PtCuAsS₂ (space group Cmc2₁) was studied in DFT-r2SCAN, where its Cu 3d orbital occupancy per atom equals 9.7, its normalized first moment of the occupied Cu 3d projected density of states about EF equals -2.48 eV, its Pt 5d orbital occupancy per atom equals 8.5, its normalized first moment of the occupied Pt 5d projected density of states about EF equals -4.84 eV, its As 4s orbital occupancy per atom equals 1.7 and its normalized first moment of the occupied As 4s projected density of states about EF equals -12.22 eV.
Bi₂FeSc₆ (space group P6̄2m) was studied in DFT-r2SCAN, where its volume per atom equals 23.1 Å^3/atom.
MoV₂O₈ (space group Cmm2) was studied in r2SCAN+rVV10, where its mass density equals 3.82 g/cm3.
Sn₂Ga₃PtY₃ (space group P6̄2m) was studied in DFT-r2SCAN, where its density of states at the Fermi energy including spin-orbit interaction equals 0.40 per eV per atom.
alpha-FeSO₄ was studied in r2SCAN+U, where its average Bader volume per Fe atom equals 10.5 Å3, its average Bader volume per S atom equals 3.4 Å3 and its average Bader volume per O atom equals 14.4 Å3.
La2Ni4InAl (space group P-3m1) was studied in DFT-r2SCAN, where its interband part of Im ε(ω) at a photon energy of 0.5 eV equals 47, its interband part of Im ε(ω) at a photon energy of 0.75 eV equals 26, its interband part of Im ε(ω) at a photon energy of 1 eV equals 25, its interband part of Im ε(ω) at a photon energy of 1.25 eV equals 21, its interband part of Im ε(ω) at a photon energy of 1.5 eV equals 17 and its interband part of Im ε(ω) at a photon energy of 2 eV equals 18.
AgGe₁₃Si₁₇P (space group Pm) was studied in DFT-HSE06, where its theoretical electronic band gap equals 0.00 eV.
Within DFT-r2SCAN, PdNbTiHf (space group P4mm) is found to have a density of states at the Fermi energy including spin-orbit interaction of 0.80 per eV per atom.
Na2CeF6 (space group P321) was studied in DFT-r2SCAN, where its minimum Ce–F interatomic distance equals 2.20 Å and its minimum Na–F interatomic distance equals 2.26 Å.
RhNi₂YB (space group P4/mmm) was studied in DFT-r2SCAN, where its bulk elastic modulus equals 169 GPa.
AuPd₂Se₃ (space group P3̄m1) was studied in DFT-r2SCAN, where its mean net atomic charge of Pd from Bader analysis equals 0.23 e, its mean net atomic charge of Au from Bader analysis equals 0.05 e and its mean net atomic charge of Se from Bader analysis equals -0.17 e.
In₂Mg₂LaBa (space group P3̄m1) was studied in DFT-r2SCAN, where its unsigned quadrupole coupling constant (QCC) of La equals 14.8 MHz, its max. NQR freq. (La) equals 3.17 MHz, its EFG Vzz (Mg) equals 1.52 ×10²¹ V/m², its (Vxx − Vyy)/Vzz at the Mg site equals 0.00, its unsigned quadrupole coupling constant (QCC) of Mg equals 7.29 MHz and its max. NQR freq. (Mg) equals 2.19 MHz.
Within DFT-r2SCAN, IrRu₄Nb₄ (space group I4/mmm) is found to have a volume per atom of 15.6 Å^3/atom.
VTi₄N₅ (space group C2/m) was studied in DFT-r2SCAN, where its elastic tensor component C46 equals -22.5 GPa.
Within DFT-r2SCAN, Heusler SnPd₂Dy is found to have an interband part of Im ε(ω) at a photon energy of 0.5 eV of 43, an interband part of Im ε(ω) at a photon energy of 0.75 eV of 37, an interband part of Im ε(ω) at a photon energy of 1 eV of 22, an interband part of Im ε(ω) at a photon energy of 1.25 eV of 31, an interband part of Im ε(ω) at a photon energy of 1.5 eV of 24 and an interband part of Im ε(ω) at a photon energy of 2 eV of 12.
Ti₅S₄ (space group I4/m) was studied in DFT-r2SCAN, where its Ti 3d orbital occupancy per atom equals 3.1, its normalized first moment of the occupied Ti 3d projected density of states about EF equals -2.02 eV, its S 3p orbital occupancy per atom equals 4.6 and its normalized first moment of the occupied S 3p projected density of states about EF equals -5.09 eV.
Within r2SCAN+U, Mg2ZnNiO4 (space group P2/m) is found to have an elastic tensor component C11 of 331 GPa, an elastic tensor component C12 of 113 GPa, an elastic tensor component C13 of 104 GPa, an elastic tensor component C22 of 342 GPa, an elastic tensor component C23 of 99.7 GPa and an elastic tensor component C33 of 348 GPa.
Within r2SCAN+U, NiV₂O₁₀Se₂ (space group P1̄) is found to have a magnetization M of 0.00 Bohr magnetons per atom.
Al₄Zn₃Ba (space group P4/mmm) was studied in DFT-r2SCAN, where its Ba 5p orbital occupancy per atom equals 6.0, its normalized first moment of the occupied Ba 5p projected density of states about EF equals -13.23 eV, its Zn 3d orbital occupancy per atom equals 9.9, its normalized first moment of the occupied Zn 3d projected density of states about EF equals -7.56 eV, its Al 3p orbital occupancy per atom equals 2.6 and its normalized first moment of the occupied Al 3p projected density of states about EF equals -3.09 eV.
PtAgSbS₃ (space group P2₁2₁2₁) was studied in DFT-r2SCAN, where its minimum Pt–S interatomic distance equals 2.32 Å, its minimum Ag–S interatomic distance equals 2.49 Å and its minimum Sb–S interatomic distance equals 2.50 Å.
Within r2SCAN+rVV10, inverse perovskite PbBa₃O (space group Pm3̄m) is found to have an elastic tensor component C11 of 77.4 GPa, an elastic tensor component C12 of 22.9 GPa and an elastic tensor component C44 of 29.3 GPa.
Co4NiRhIr2 (space group P4/mmm) was studied in DFT-r2SCAN, where its d ln μ/d ln V of the magnetic moment μ equals 0.46 and its bulk modulus −V(∂P/∂V) equals 236 GPa.
Within DFT-r2SCAN, Al₂MgCa₄ (space group R3̄m) is found to have a Ca 3d partial density of states at the Fermi level per eV per Ca atom of 0.46 and an Al 3p partial density of states at the Fermi level per eV per Al atom of 1.45.
Within DFT-r2SCAN, orthorhombic Y2Mo3O12 (space group Pbcn) is found to have an electron effective mass for density of states calculations of 3.4 m_e, a NC (300 K) of 1.5e+20 cm^-3, an energy separation between the two lowest conduction bands of 0.00 eV, an effective mass (holes) of 11 m_e, a density of states effective mass of holes of 11 m_e and a NV (300 K) of 8.7e+20 cm^-3.
Ni₄FeHf (space group F4̄3m) was studied in DFT-r2SCAN, where its Hf 5d orbital occupancy per atom equals 3.3, its normalized first moment of the occupied Hf 5d projected density of states about EF equals -2.99 eV, its Fe 3d orbital occupancy per atom equals 6.5, its normalized first moment of the occupied Fe 3d projected density of states about EF equals -3.56 eV, its Ni 3d orbital occupancy per atom equals 8.8 and its normalized first moment of the occupied Ni 3d projected density of states about EF equals -2.33 eV.
Within DFT-r2SCAN, Mg₄Ba₂Ge₃Si (space group P4̄m2) is found to have a theoretical electronic band gap of 0.00 eV.
Within DFT-r2SCAN, MnMoZr (space group Imma) (remark: metallic, and in good metals electrons carry most of the heat) is found to have a B/G ratio of 2.28, a vl of 5.46 km/s, a vt of 2.87 km/s, an average sound speed v_avg of 3.21 km/s, a θD of 372 K and a minimum phonon thermal conductivity of 0.95 W/m-K.
Ag₂ZrSc (space group P4mm) was studied in DFT-r2SCAN, where its interband part of Im ε(ω) at a photon energy of 3 eV equals 11 and its interband part of Im ε(ω) at a photon energy of 5 eV equals 5.6.
Within DFT-r2SCAN, Ir₂LaB₂C (space group I4/mmm) is found to have a product of resistivity and electron mean free path along the least favourable axis of 17.9 ×10⁻¹⁶ Ω m².
Within DFT-r2SCAN, Pd₂BaGe (space group R3̄m) is found to have an ωp of 5.73 eV, a root-mean-square Fermi velocity of 7.47 ×10⁵ m/s, a resistivity–mean free path product (ρλ) of 12.2 ×10⁻¹⁶ Ω m², a ħω_p,min of 1.57 eV, an ωp,max of 6.93 eV and a ρλ product along the best axis of 8.41 ×10⁻¹⁶ Ω m².
Within r2SCAN+rVV10, ScPSe₂S₂ (space group P1̄) is found to have an elastic tensor component C45 of 2.8 GPa, an elastic tensor component C46 of -1.7 GPa and an elastic tensor component C56 of 1.2 GPa.
ZnCo₂Fe (space group P4/mmm) was studied in DFT-r2SCAN, where its E_form equals -0.08 eV per atom.